How well do first-principles methods describe PrFe4Sb12 (Im-3)?

Lattice constant a
- measured: 9.129 Å (skutterudite)
- calculated, GGA-PBE: 9.185 Å